First-principles data

## Ti adatom on Mo(110)
r2SCAN+rVV10 results
shortest adatom–Mo bond length at the saddle point of the hop with the lowest activation energy: 2.47 Å
adatom height at the transition state of the easiest hop, relative to the clean surface's outermost atom: 1.98 Å
QTAIM (Bader) charge at the saddle point of the lowest-barrier hop: 0.77 e
magnitude of the adatom's Hirshfeld spin moment at the transition state of the lowest-barrier hop: 1.19 μB